Simulation summary

- SiO2(101) (α-cristobalite, 4.9 single silanols/nm²), band of the B-O stretch of O bonded to B and Si (mixed with the symmetric B-O stretch of OH bonded to B; one mode per cell) at the reacting site before the step B-O-H* + Hf(NMe2)4 → B-O-Hf(NMe2)3* + HNMe2 (earlier: BCl3 binds at O-H and loses Cl as HCl, then H2O replaces the grafted group's Cl with OH, releasing HCl (twice)), 1.6 nm² cell: r2SCAN+rVV10 (remark: not checked against measurements) infrared intensity per cell for polarization perpendicular to the surface 230 km/mol